DFT results

Ru(0001) surface with a monolayer of hydrogen adsorbed at fcc hollow sites, surface Ru atom (bonded to 3 H and 9 Ru, and to Cl of the adsorbate; 0.1 Å above the adsorbate-free surface's top heavy atom) beside reacted Cl2 (split into 2 × Cl (on Ru)), coverage 0.99 per nm² by PBEsol ΔSCF on r²SCAN+rVV10 geometries (remark: other products may be lower) → Ru 3d5/2 core-electron binding energy (CEBE) from EF on a scale anchored to one measured line 279.99 eV, Ru 3d5/2 chemical shift referenced to the substrate's own Ru 3d5/2 line -0.01 eV